Calculated properties

At the HSE06 on r²SCAN geometries level, an O atom (bonded to 2 Ga and 1 Zn; 2.84 Å from the defect) at an O vacancy holding one H (charge +1; as H on metal; the missing O was bonded to 1 Ga and 2 Zn; nearest metals Zn at 2.0 Å, Ga at 2.1 Å, Zn at 2.3 Å, Ga at 2.9 Å and Ga at 3.2 Å) in amorphous ternary oxide containing gallium and zinc in a mole ratio of 1 to 1 (remark: such values missed their lab check; a learned potential made the glass) shows a ¹⁷O quadrupole coupling constant (C_Q) of 4.42 MHz.
According to LAK on r²SCAN geometries, an O atom (neighbours In at 2.05 Å (which has 4 O), In at 2.06 Å (5 O), In at 2.15 Å (6 O); 3.3 Å from the defect) at an O vacancy (charge +2; the missing O was bonded to 4 In; nearest metals In at 2.3 Å, In at 2.5 Å, In at 2.7 Å, In at 2.8 Å and Zn at 3.1 Å) in amorphous ternary oxide containing indium and zinc in a mole ratio of 1 to 1 (remark: such values missed their lab check; a learned potential made the glass; includes a lasting rearrangement of the glass) has a ¹⁷O quadrupole coupling constant (C_Q) of 6.51 MHz and an electric field gradient asymmetry parameter of 0.24.
At the r²SCAN with semicore states level, an O atom (bonded to 3 Zn at 1.83 to 1.89 Å) in amorphous ternary oxide containing gallium and zinc in a mole ratio of 2 to 1 (defect-free, melt-quenched sample 6) (remark: such values missed their lab check; a learned potential made the glass) shows a ¹⁷O quadrupole coupling constant (C_Q) of 3.97 MHz.
According to LAK on r²SCAN geometries, an O atom (bonded to 2 In and 1 Ga at 1.83 to 2.11 Å) in amorphous In-Ga-Zn oxide (In:Ga:Zn = 1:4:1) (defect-free, quenched sample 6) (remark: such values missed their lab check; a learned potential made the glass) has a ¹⁷O quadrupole coupling constant (C_Q) of 4.30 MHz.
At the LAK on r²SCAN geometries level, an O atom (bonded to 4 In; 3.83 Å from the defect) at interstitial H (charge +1; as a hydroxyl; nearest metals In at 2.6 Å, In at 2.6 Å, In at 2.6 Å, In at 2.8 Å and Zn at 2.8 Å) in amorphous ternary oxide containing indium and zinc in a mole ratio of 5 to 1 (remark: such values missed their lab check; a learned potential made the glass; includes a lasting rearrangement of the glass) shows a ¹⁷O quadrupole coupling constant (C_Q) of 1.32 MHz.
According to r2SCAN, an O atom (bonded to 3 In and 1 Ga; 2.91 Å from the defect) (the lower in coupling of 2 such) at an O vacancy holding one H (charge +1; as H on metal; the missing O was bonded to 4 In; nearest metals In at 2.2 Å, In at 2.4 Å, In at 2.6 Å, In at 2.7 Å and Ga at 2.9 Å) in amorphous ternary oxide containing indium and gallium in a mole ratio of 3 to 1 (remark: such values missed their lab check; a learned potential made the glass; the sign means little, as η is near 1) has a ¹⁷O quadrupole coupling constant (C_Q) of -3.04 MHz and an electric field gradient asymmetry parameter of 0.95.
At the HSE06 on r²SCAN geometries level, an O atom (bonded to 3 Ga; 2.47 Å from the defect) at interstitial H (charge -1; as H on metal; nearest metals Ga at 1.5 Å, Ga at 2.3 Å, Ga at 2.9 Å, Ga at 3.3 Å and In at 3.4 Å) in amorphous ternary oxide containing indium and gallium in a mole ratio of 1 to 5 (remark: such values missed their lab check; a learned potential made the glass; usually not the lowest form at this charge) shows a ¹⁷O quadrupole coupling constant (C_Q) of 5.68 MHz.
According to r2SCAN, an O atom (bonded to 2 In and 1 Ga; 3.04 Å from the defect) at an O vacancy holding two H (charge +2; as one H on metal and a hydroxyl; the missing O was bonded to 3 In and 1 Zn; nearest metals Zn at 1.9 Å, In at 2.1 Å, In at 2.2 Å, Ga at 3.7 Å and In at 3.8 Å) in In-Ga-Zn oxide (amorphous, 2:1:2 metal atomic ratio) (remark: such values missed their lab check; a learned potential made the glass) has a ¹⁷O quadrupole coupling constant (C_Q) of 2.51 MHz and an electric field gradient asymmetry parameter of 0.88.
At the r2SCAN level, an O atom (bonded to 2 Ga and 1 Zn; 2.33 Å from the defect) at an O vacancy with one H 2.7 Å away (charge -1; as H on metal; the missing O was bonded to 1 In, 1 Ga and 1 Zn; the metals nearest to the vacant site are In at 1.3 Å, Ga at 1.6 Å, Zn at 2.7 Å, In at 3.1 Å and Ga at 3.4 Å) in a-InGaZnO4 cooled at a rate of 270 × 10¹² K/s (remark: such values missed their lab check; a learned potential made the glass; metals trap two of the electrons, and in HSE06 such forms are almost never as stable as charge +1) shows a ¹⁷O quadrupole coupling constant (C_Q) of 3.67 MHz and an electric field gradient asymmetry parameter of 0.50.
According to HSE06 on r²SCAN geometries, an O atom (bonded to 3 Ga; 3.75 Å from the defect) at interstitial H (charge -1; as H on metal; nearest metals Zn at 1.7 Å, Ga at 1.7 Å, Zn at 2.8 Å, Ga at 3.1 Å and Ga at 3.1 Å) in amorphous Ga-Zn oxide (Ga:Zn = 5:1) (remark: such values missed their lab check; a learned potential made the glass; usually not the lowest form at this charge; the sign means little, as η is near 1) has a ¹⁷O quadrupole coupling constant (C_Q) of 5.57 MHz.
According to HSE06 on r²SCAN geometries, an O atom (bonded to 3 In; 2.80 Å from the defect) at interstitial H (charge -1; as H on metal; nearest metals In at 1.9 Å, In at 2.0 Å, Zn at 2.5 Å, Zn at 2.8 Å and In at 3.0 Å) in amorphous ternary oxide containing indium and zinc in a mole ratio of 2 to 1 (remark: such values missed their lab check; a learned potential made the glass; usually not the lowest form at this charge) has a ¹⁷O quadrupole coupling constant (C_Q) of 4.48 MHz.
At the r2SCAN level, an O atom (bonded to 1 Ga and 3 Zn; 3.01 Å from the defect) at an O vacancy holding two H (charge +2; as one H on metal and a hydroxyl; the missing O was bonded to 1 In, 1 Ga and 2 Zn; nearest metals Zn at 2.0 Å, Zn at 2.0 Å, In at 2.2 Å, Ga at 2.4 Å and Zn at 3.4 Å) in In-Ga-Zn oxide (amorphous, 1:1:2 metal atomic ratio) (remark: such values missed their lab check; a learned potential made the glass) shows a ¹⁷O quadrupole coupling constant (C_Q) of 3.40 MHz and an electric field gradient asymmetry parameter of 0.69.
According to LAK on r²SCAN geometries, an O atom (bonded to 1 Ga and 2 Zn; 3.19 Å from the defect) at an O vacancy holding one H (charge +1; as H on metal; the missing O was bonded to 1 Ga and 2 Zn; nearest metals Ga at 1.7 Å, Zn at 2.0 Å, Zn at 2.1 Å, Ga at 3.0 Å and Zn at 3.4 Å) in amorphous ternary oxide containing gallium and zinc in a mole ratio of 1 to 2 (remark: such values missed their lab check; a learned potential made the glass) has a ¹⁷O quadrupole coupling constant (C_Q) of -3.27 MHz.
According to r²SCAN with semicore states, an O atom (bonded to 1 Ga and 3 Zn at 1.82 to 2.07 Å) in amorphous ternary oxide containing gallium and zinc in a mole ratio of 1 to 5 (defect-free, melt-quenched sample 5) (remark: such values missed their lab check; a learned potential made the glass) has a ¹⁷O quadrupole coupling constant (C_Q) of -2.92 MHz.
At the r2SCAN level, an O atom (bonded to 1 In and 2 Zn; to 1 In and 3 Zn without the defect; 2.52 Å from the defect) at an O vacancy (charge +2; the missing O was bonded to 2 In and 1 Ga; nearest metals Ga at 1.8 Å, In at 2.4 Å, In at 2.6 Å, Zn at 3.2 Å and In at 3.5 Å) in In-Ga-Zn oxide (amorphous, 5:1:6 metal atomic ratio) (remark: such values missed their lab check; a learned potential made the glass; the sign means little, as η is near 1) shows a ¹⁷O quadrupole coupling constant (C_Q) of 4.93 MHz and an electric field gradient asymmetry parameter of 0.93.
According to HSE06 on r²SCAN geometries, an O atom (bonded to 3 In; 2.76 Å from the defect) at two interstitial H from a split H2 (charge 0; as one H on metal and a hydroxyl; the metals nearest to either H are In at 1.8 Å, Ga at 2.6 Å, In at 2.7 Å, In at 2.7 Å and In at 2.8 Å) in amorphous In-Ga oxide (In:Ga = 2:1) (remark: such values missed their lab check; a learned potential made the glass) has a ¹⁷O quadrupole coupling constant (C_Q) of 5.33 MHz.
According to LAK on r²SCAN geometries, an O atom (bonded to 3 Ga; 3.09 Å from the defect) at interstitial H (charge +1; as a hydroxyl; nearest metals Ga at 2.3 Å, Ga at 2.7 Å, In at 2.7 Å, Ga at 2.8 Å and Ga at 2.9 Å) in amorphous ternary oxide containing indium and gallium in a mole ratio of 1 to 2 (remark: such values missed their lab check; a learned potential made the glass; includes a lasting rearrangement of the glass) has a ¹⁷O quadrupole coupling constant (C_Q) of 5.50 MHz.
At the LAK on r²SCAN geometries level, an O atom (bonded to 3 Ga; 3.64 Å from the defect) at interstitial H (charge -1; as H on metal; nearest metals Ga at 1.5 Å, Ga at 2.4 Å, Ga at 3.1 Å, Ga at 3.2 Å and Ga at 3.3 Å) in amorphous form of Ga2O3 (remark: such values missed their lab check; a learned potential made the glass; usually not the lowest form at this charge; the sign means little, as η is near 1) shows a ¹⁷O quadrupole coupling constant (C_Q) of -4.53 MHz.
At the LAK on r²SCAN geometries level, an O atom (bonded to 4 In; 3.35 Å from the defect) at an O vacancy holding two H (charge +2; as one H on metal and a hydroxyl; the missing O was bonded to 1 In and 3 Zn; nearest metals Zn at 1.7 Å, In at 1.9 Å, Zn at 2.2 Å, Zn at 2.7 Å and In at 3.3 Å) in amorphous In-Zn oxide (In:Zn = 1:2) (remark: such values missed their lab check; a learned potential made the glass) shows a ¹⁷O quadrupole coupling constant (C_Q) of -2.68 MHz.
At the LAK on r²SCAN geometries level, an O atom (neighbours In at 2.06 Å (which has 6 O), In at 2.07 Å (6 O), In at 2.08 Å (6 O); 3.86 Å from the defect) at an O vacancy holding one H (charge -1; as H on metal; the missing O was bonded to 1 In and 3 Zn; nearest metals Zn at 1.9 Å, Zn at 2.1 Å, Zn at 2.1 Å, In at 2.2 Å and Zn at 3.1 Å) in amorphous ternary oxide containing indium and zinc in a mole ratio of 1 to 3 (remark: such values missed their lab check; a learned potential made the glass; it may ionize in a larger cell; metals trap two of the electrons, and in HSE06 such forms are almost never as stable as charge +1) shows a ¹⁷O quadrupole coupling constant (C_Q) of 3.95 MHz and an electric field gradient asymmetry parameter of 0.83.
At the r2SCAN level, an O atom (bonded to 2 In and 2 Zn; to 2 In and 1 Zn without the defect; 2.68 Å from the defect) at an O vacancy (charge +2; the missing O was bonded to 2 In and 2 Zn; nearest metals Zn at 2.1 Å, In at 2.2 Å, In at 2.4 Å, Zn at 3.1 Å and In at 3.8 Å) in amorphous In-Ga-Zn oxide (In:Ga:Zn = 3:1:1) (remark: such values missed their lab check; a learned potential made the glass) shows a ¹⁷O quadrupole coupling constant (C_Q) of -1.43 MHz and an electric field gradient asymmetry parameter of 0.85.
According to r2SCAN, an O atom (bonded to 1 In, 1 Ga and 1 Zn; 2.84 Å from the defect) at an O vacancy (charge 0; the missing O was bonded to 2 In, 1 Ga and 1 Zn; nearest metals In at 1.8 Å, Zn at 1.9 Å, In at 2.3 Å, Zn at 3.2 Å and Ga at 3.2 Å) in In-Ga-Zn oxide (amorphous, 1:3:2 metal atomic ratio) (remark: such values missed their lab check; a learned potential made the glass; includes a lasting rearrangement of the glass) has a ¹⁷O quadrupole coupling constant (C_Q) of 3.79 MHz and an electric field gradient asymmetry parameter of 0.50.
According to LAK on r²SCAN geometries, an O atom (bonded to 1 In and 2 Ga; 3.98 Å from the defect) at an O vacancy holding one H (charge -1; as H on metal; the missing O was bonded to 1 In, 1 Ga and 1 Zn; nearest metals Zn at 1.9 Å, Ga at 1.9 Å, In at 2.2 Å, Ga at 3.2 Å and In at 3.7 Å) in In-Ga-Zn oxide (amorphous, 3:2:1 metal atomic ratio) (remark: such values missed their lab check; a learned potential made the glass; metals trap two of the electrons, and in HSE06 such forms are almost never as stable as charge +1) has a ¹⁷O quadrupole coupling constant (C_Q) of 4.30 MHz.
At the r2SCAN level, an O atom (bonded to 2 Ga and 1 Zn; 2.70 Å from the defect) at an O vacancy holding one H (charge +1; as H on metal; the missing O was bonded to 1 Ga and 3 Zn; nearest metals Zn at 1.6 Å, Ga at 2.3 Å, Zn at 2.5 Å, Ga at 3.0 Å and Zn at 3.2 Å) in In-Ga-Zn oxide (amorphous, 1:3:6 metal atomic ratio) (remark: such values missed their lab check; a learned potential made the glass) shows a ¹⁷O quadrupole coupling constant (C_Q) of 6.19 MHz and an electric field gradient asymmetry parameter of 0.09.